Simulation summary

## LuZnPO [R-3m]
PBEsol results
remark: without LO-TO splitting
highest optical phonon frequency at Γ: 479 1/cm